Computed values

formula	symmetry	system	functional	result
CdBe₂Se₃	Fdd2, No. 43	phosphorus on the selenium site (PSe)	the study of a defect (r2SCAN, against HSE06's band edges, with one trapped carrier's self-interaction removed)	energy of formation of the defect with the Fermi energy at the gap centre, in the growth limit that favours it 0.30 eV; defect formation energy at mid-gap on the lowest-energy site under the most favorable growth conditions 0.26 eV
trigonal tellurium	P3₁21, No. 152	nickel interstitial defect (Niᵢ)	the study of a defect (r2SCAN+rVV10, against HSE06's band edges)	energy of formation of the defect with the Fermi energy at the gap centre, in the growth limit that favours it 1.31 eV; interstitial formation energy at mid-gap (elemental reference) 0.58 eV
La4Bi2O9	P1	Ge on Bi's site	the study of a defect (r2SCAN, against HSE06's band edges)	energy of formation of the defect with the Fermi energy at the gap centre, in the growth limit that favours it 1.19 eV
alumotantite (aluminum tantalate)	-	fluorine on the oxygen site (FO)	the study of a defect (r2SCAN, against HSE06's band edges, with one trapped carrier's self-interaction removed)	energy of formation of the defect with the Fermi energy at the gap centre, in the growth limit that favours it -0.81 eV
InGa₃O₆	P1̄, No. 2	sulfur interstitial defect (Sᵢ)	the study of a defect (r2SCAN, against HSE06's band edges)	energy of formation of the defect with the Fermi energy at the gap centre, in the growth limit that favours it 2.98 eV; interstitial formation energy at mid-gap (elemental reference) 2.84 eV
YMoN3	C2/c	Hf on Mo's site	the study of a defect (r2SCAN, against HSE06's band edges)	energy of formation of the defect with the Fermi energy at the gap centre, in the growth limit that favours it 3.14 eV; defect formation energy at mid-gap on the lowest-energy site under the most favorable growth conditions 3.14 eV
skutterudite cobalt triarsenide	-	calcium interstitial defect (Caᵢ)	the study of a defect (r2SCAN, against HSE06's band edges)	energy of formation of the defect with the Fermi energy at the gap centre, in the growth limit that favours it 1.33 eV; interstitial formation energy at mid-gap (elemental reference) -0.94 eV
LaY₃O₆	Ia3̄, No. 206	silver interstitial defect (Agᵢ)	the study of a defect (r2SCAN, against HSE06's band edges, with one trapped carrier's self-interaction removed)	energy of formation of the defect with the Fermi energy at the gap centre, in the growth limit that favours it 2.97 eV; mid-gap formation enthalpy ΔH_f of the Ag interstitial (Δμ_Ag = 0 relative to the element) 2.97 eV
Cu₂SiTe₂Se	Cmc2₁, No. 36	oxygen interstitial defect (Oᵢ)	the study of a defect (r2SCAN, against HSE06's band edges)	energy of formation of the defect with the Fermi energy at the gap centre, in the growth limit that favours it 1.99 eV; interstitial formation energy at mid-gap (elemental reference) -2.39 eV
Lu₃Ga₅O₁₂ garnet	-	aluminum interstitial defect (Alᵢ)	the study of a defect (r2SCAN, against HSE06's band edges, with one trapped carrier's self-interaction removed)	energy of formation of the defect with the Fermi energy at the gap centre, in the growth limit that favours it 2.09 eV; interstitial formation energy at mid-gap (elemental reference) -1.03 eV
scheelite-type erbium orthovanadate	-	selenium interstitial defect (Seᵢ)	the study of a defect (r2SCAN, against HSE06's band edges)	energy of formation of the defect with the Fermi energy at the gap centre, in the growth limit that favours it 4.51 eV; interstitial formation energy at mid-gap (elemental reference) 4.51 eV
alpha-mercury sulfide	-	aluminum interstitial defect (Alᵢ)	the study of a defect (r2SCAN+rVV10, against HSE06's band edges)	energy of formation of the defect with the Fermi energy at the gap centre, in the growth limit that favours it 1.98 eV; interstitial formation energy at mid-gap (elemental reference) -0.50 eV
Cd4Te2SeS	I-42m	interstitial Ag	the study of a defect (r2SCAN+rVV10, against HSE06's band edges)	energy of formation of the defect with the Fermi energy at the gap centre, in the growth limit that favours it 0.58 eV; interstitial formation energy at mid-gap (elemental reference) 0.58 eV
GaAl₃O₆	P1̄, No. 2	sulfur interstitial defect (Sᵢ)	the study of a defect (r2SCAN, against HSE06's band edges)	energy of formation of the defect with the Fermi energy at the gap centre, in the growth limit that favours it 5.44 eV; interstitial formation energy at mid-gap (elemental reference) 5.44 eV
K₂SrTh₂Mo₆O₂₄	P1̄, No. 2	silver on the strontium site (AgSr)	the study of a defect (r2SCAN, against HSE06's band edges)	energy of formation of the defect with the Fermi energy at the gap centre, in the growth limit that favours it 0.66 eV
MgTa₂N₃	P6₃/mcm, No. 193	cobalt interstitial defect (Coᵢ)	the study of a defect (r2SCAN, against HSE06's band edges)	energy of formation of the defect with the Fermi energy at the gap centre, in the growth limit that favours it 7.86 eV; interstitial formation energy at mid-gap (elemental reference) 7.86 eV
InGa₇As₈	F4̄3m, No. 216	oxygen interstitial defect (Oᵢ)	the study of a defect (r2SCAN, against HSE06's band edges)	energy of formation of the defect with the Fermi energy at the gap centre, in the growth limit that favours it 1.91 eV; interstitial formation energy at mid-gap (elemental reference) -0.96 eV
3R-molybdenum diselenide	R3m, No. 160	carbon interstitial defect (Cᵢ)	the study of a defect (r2SCAN+rVV10, against HSE06's band edges)	energy of formation of the defect with the Fermi energy at the gap centre, in the growth limit that favours it 3.85 eV; interstitial formation energy at mid-gap (elemental reference) 3.85 eV
SrGeO₃ (strontium germanate)	Pm3̄m, No. 221	ruthenium on the germanium site (RuGe)	the study of a defect (r2SCAN, against HSE06's band edges)	energy of formation of the defect with the Fermi energy at the gap centre, in the growth limit that favours it -0.71 eV
Cu₆Zn₃Sn₃Se₄S₈	Cm, No. 8	cobalt interstitial defect (Coᵢ)	the study of a defect (r2SCAN, against HSE06's band edges)	energy of formation of the defect with the Fermi energy at the gap centre, in the growth limit that favours it 2.00 eV; interstitial formation energy at mid-gap (elemental reference) 1.75 eV
Cd₂Ge₂AsP₃	C2, No. 5	cobalt interstitial defect (Coᵢ)	the study of a defect (r2SCAN, against HSE06's band edges)	energy of formation of the defect with the Fermi energy at the gap centre, in the growth limit that favours it 2.92 eV; interstitial formation energy at mid-gap (elemental reference) 1.68 eV
GeCN₃H₆I₃	P2₁/c, No. 14	gallium on the germanium site (GaGe)	the study of a defect (r2SCAN+rVV10, against HSE06's band edges)	energy of formation of the defect with the Fermi energy at the gap centre, in the growth limit that favours it 0.58 eV
SiO₂ (silica)	Ibam, No. 72	boron on the silicon site (BSi)	the study of a defect (r2SCAN, against HSE06's band edges, with one trapped carrier's self-interaction removed)	energy of formation of the defect with the Fermi energy at the gap centre, in the growth limit that favours it 0.70 eV; defect formation energy at mid-gap on the lowest-energy site under the most favorable growth conditions 0.70 eV
Cd2ZnTe3	Cc	Sn on Te's site	the study of a defect (r2SCAN+rVV10, against HSE06's band edges, with one trapped carrier's self-interaction removed)	energy of formation of the defect with the Fermi energy at the gap centre, in the growth limit that favours it 1.83 eV; defect formation energy at mid-gap on the lowest-energy site under the most favorable growth conditions 1.79 eV
Cu₂InGaTe₂Se₂	C2, No. 5	calcium interstitial defect (Caᵢ)	the study of a defect (r2SCAN+rVV10, against HSE06's band edges)	energy of formation of the defect with the Fermi energy at the gap centre, in the growth limit that favours it 2.80 eV; interstitial formation energy at mid-gap (elemental reference) -0.99 eV
Ag₂ZnGeTe₄	I4̄, No. 82	antimony on the tellurium site (SbTe)	the study of a defect (r2SCAN+rVV10, against HSE06's band edges)	energy of formation of the defect with the Fermi energy at the gap centre, in the growth limit that favours it 1.43 eV
GaAlSb₂	R3m, No. 160	beryllium on the aluminum site (BeAl)	the study of a defect (r2SCAN, against HSE06's band edges)	energy of formation of the defect with the Fermi energy at the gap centre, in the growth limit that favours it 0.09 eV
HfTiO4	P-1	interstitial F	the study of a defect (r2SCAN, against HSE06's band edges)	energy of formation of the defect with the Fermi energy at the gap centre, in the growth limit that favours it 1.72 eV; interstitial formation energy at mid-gap (elemental reference) -1.07 eV
In₇AlSb₈	F4̄3m, No. 216	nickel on the aluminum site (NiAl)	the study of a defect (r2SCAN+rVV10, against HSE06's band edges)	energy of formation of the defect with the Fermi energy at the gap centre, in the growth limit that favours it 1.87 eV; defect formation energy at mid-gap on the lowest-energy site under the most favorable growth conditions 1.87 eV
CuAu-ordered InGaSb₂	-	carbon interstitial defect (Cᵢ)	the study of a defect (r2SCAN+rVV10, against HSE06's band edges)	energy of formation of the defect with the Fermi energy at the gap centre, in the growth limit that favours it 4.25 eV; interstitial formation energy at mid-gap (elemental reference) 4.25 eV
ScSb3Te6	R-3m	C on Te's site	the study of a defect (r2SCAN+rVV10, against HSE06's band edges)	energy of formation of the defect with the Fermi energy at the gap centre, in the growth limit that favours it 3.83 eV
Ga₇AlP₈	F4̄3m, No. 216	silicon on the phosphorus site (SiP)	the study of a defect (r2SCAN, against HSE06's band edges)	energy of formation of the defect with the Fermi energy at the gap centre, in the growth limit that favours it 0.48 eV